Crystal  System  Functional  Remark  Result
Cl_O in amorphous In-Zn oxide (In:Zn = 1:2)  on a fourfold O site with Zn (1.95, 2.03 Å) and In (2.12, 2.51 Å) neighbors in the pristine host, Fermi energy at the conduction band edge, with respect to ½Cl2 and ½O2  HISS  a learned potential made the glass; not checked against measurements; one site in one model; includes a lasting rearrangement of the glass  E_f (q = -1) 2.45 eV
HF-treated bixbyite Y2O3(111) (bare before treatment, 4.6 HF/nm² adsorbed)  1.94 nm² surface cell  HSE06//r²SCAN+rVV10  a rebuilt layer, which a real surface needn't reach  change in vacuum level on surface modification, aligned to the potential in the slab interior -1.40 eV